Computed values

At the DFT-LDA level, a sheet of CdCl₂ (+3% uniaxial strain in its plane, at right angles to a shortest lattice vector, other dimensions held) shows an E_strained − E_unstrained of 3.522 meV/atom and a uniaxial membrane stress (negative in compression) of 0.889 N/m.